compound & symmetry & method & remark & energy of mixing from SnHgS2 and SnCdS2 in the P-3m1 structure [meV/atom] \\
\hline
Sn2CdHgS4 & P2/m & DFT (r2SCAN) & doubtful: the cell and its end members may not have kept one structure & 124.2 \\
CdHg3S8Sn4 & P-3m1 & vdW-DF-C09 & doubtful: it includes the strain energy of another functional's geometry & 81.27 \\
Cd3HgS8Sn4 & P-3m1 & vdW-DF-C09 & doubtful: it includes the strain energy of another functional's geometry & 242.5 \\